DFT results

| Compound | Symmetry | System | Method | Result | observed |
|---|---|---|---|---|---|
| wurtzite MnO | P63mc, No. 186 | - | HSE06 | theoretical E_g (direct) 2.01 eV; mass density 4.46 g/cm3 | MnO (manganosite, Fm-3m): density = 5.365 g/cm³ (from cell volume) |
| MoP2S2 | P3m1 | - | r2SCAN+rVV10 | mass density 3.80 g/cm3; energy relative to the most stable decomposition products 27 meV per atom; cohesion energy 4.42 eV/atom | - |
| YAg3PdO4 | P1 | - | r2SCAN | volume 15.0 Å3/atom | - |
| RhScTe3 | Cm, No. 8 | without spin polarization | r2SCAN+rVV10 | volume 25.8 Å3/atom | - |